Calculated properties

Task: estimate the DFT-PBEsol result for trigonal Ni3Sr2 [P-3m1].
Answer: lowest ω_opt(Γ) (< 0 if imaginary) 49.78 1/cm